Computed values

Within Stillinger-Weber (force field), ordered CdS0.5Se0.5 [P3m1] (+0.75% equibiaxial strain in (0001)) is found to have a mean atomic volume of 26.5 Å^3/atom.

Within PET-OMAD-S (machine-learned potential), TiTaRu2 [Fm-3m] is found to have an isotropic shear modulus μ (Hill approximation) of 76.67 GPa, a VRH-averaged elastic modulus E of 207.1 GPa, an elastic stiffness c11 of 316.3 GPa, an elastic stiffness c12 of 188.9 GPa, an elastic stiffness c44 of 86.78 GPa and a Voigt-Reuss-Hill Poisson ratio ν_VRH of 0.351.